r2SCAN+U run on Rb6MnInO6 (#4), temperature: 300 finished: four-phonon scattering fraction for heat-carrying modes at 300 K from the Boltzmann transport equation with r2SCAN+U = 14.9 %, r2SCAN+U BTE phonon MFP at 50% thermal conductivity accumulation at 300 K = 10.8 nm
r2SCAN+U run on NiPtO3 (#161), temperature: 300 finished: four-phonon scattering fraction for heat-carrying modes at 300 K from the Boltzmann transport equation with r2SCAN+U = 2.5 %, r2SCAN+U BTE phonon MFP at 50% thermal conductivity accumulation at 300 K = 242.9 nm
r2SCAN+U run on Pt2VO6 (#12), temperature: 300, grain: 50 finished: four-phonon scattering fraction for heat-carrying modes at 300 K from the Boltzmann transport equation with r2SCAN+U = 11.5 %, r2SCAN+U BTE phonon MFP at 50% thermal conductivity accumulation at 300 K = 217.4 nm, ratio of polycrystalline (50 nm grains) to single-crystal lattice thermal conductivity at 300 K in r2SCAN+U = 36 %
r2SCAN+U run on ordered W0.5Mo1.5O3 (#146), temperature: 300 finished: four-phonon scattering fraction for heat-carrying modes at 300 K from the Boltzmann transport equation with r2SCAN+U = 2.3 %, r2SCAN+U BTE phonon MFP at 50% thermal conductivity accumulation at 300 K = 95.2 nm, enhancement of lattice thermal conductivity by isotopic purification at 300 K (r2SCAN+U) = 1.9 %
r2SCAN+U run on MnTiO4 (Cmmm), temperature: 300 finished: four-phonon scattering fraction for heat-carrying modes at 300 K from the Boltzmann transport equation with r2SCAN+U = 6.4 %, r2SCAN+U BTE phonon MFP at 50% thermal conductivity accumulation at 300 K = 37.8 nm
r2SCAN+U run on VO (Pmmn), temperature: 300 finished: four-phonon scattering fraction for heat-carrying modes at 300 K from the Boltzmann transport equation with r2SCAN+U = 6.0 %, r2SCAN+U BTE phonon MFP at 50% thermal conductivity accumulation at 300 K = 70.2 nm
r2SCAN+U run on MgNiO2 (#166), temperature: 300 finished: four-phonon scattering fraction for heat-carrying modes at 300 K from the Boltzmann transport equation with r2SCAN+U = 6.0 %, r2SCAN+U BTE phonon MFP at 50% thermal conductivity accumulation at 300 K = 48.0 nm
r2SCAN+U run on BaCu2O4 (Pnma), temperature: 300 finished: four-phonon scattering fraction for heat-carrying modes at 300 K from the Boltzmann transport equation with r2SCAN+U = 11.1 %, r2SCAN+U BTE phonon MFP at 50% thermal conductivity accumulation at 300 K = 11.9 nm
r2SCAN+U run on Ni2TaBO6 (Pnma), temperature: 300 finished: four-phonon scattering fraction for heat-carrying modes at 300 K from the Boltzmann transport equation with r2SCAN+U = 3.1 %, r2SCAN+U BTE phonon MFP at 50% thermal conductivity accumulation at 300 K = 82.7 nm
r2SCAN+U run on nickel metasilicate (#148), temperature: 300, grain: 20 finished: four-phonon scattering fraction for heat-carrying modes at 300 K from the Boltzmann transport equation with r2SCAN+U = 2.7 %, r2SCAN+U BTE phonon MFP at 50% thermal conductivity accumulation at 300 K = 72.1 nm
r2SCAN+U run on FeAuO2 (#166), temperature: 300, grain: 50 finished: four-phonon scattering fraction for heat-carrying modes at 300 K from the Boltzmann transport equation with r2SCAN+U = 17.0 %, r2SCAN+U BTE phonon MFP at 50% thermal conductivity accumulation at 300 K = 80.2 nm, ratio of polycrystalline (50 nm grains) to single-crystal lattice thermal conductivity at 300 K in r2SCAN+U = 42 %
r2SCAN+U run on AgCuVO4 (#62), temperature: 300 finished: four-phonon scattering fraction for heat-carrying modes at 300 K from the Boltzmann transport equation with r2SCAN+U = 24.1 %, r2SCAN+U BTE phonon MFP at 50% thermal conductivity accumulation at 300 K = 5.2 nm